Simulation summary

At the PBEsol on HSE06 geometries level, Ni substituting for Ti (Ni_Ti) in anatase (titanium dioxide) (charge -1, spin 1/2, about D2d symmetry, nucleus: Ni with 6 O at 1.85 to 1.99 Å, part of the defect and with the most spin) (remark: transition-metal guests' couplings missed their lab check; the orbital term is left out, and may be large) shows a ⁶¹Ni anisotropic hyperfine interaction constant b (A_∥ = a + 2b) of 67.8 MHz.